Calculated properties

We ran PBEsol on a neutral N vacancy (site 1 of 3) in Ta3W2N5 (P-6m2) (40-atom cell) and found that its D(E) averaged from about 0.4 eV below to about 0.4 eV above E_F is 0.296 states/eV per atom.

We ran HSE06 on a neutral Ag-site vacancy (V(Ag)) in cubic In2Ag (Fm-3m) (supercell size: 24 atoms) (remark: doubtful) and found that its D(E) averaged from about 0.4 eV below to about 0.4 eV above E_F is 0.320 states/eV per atom.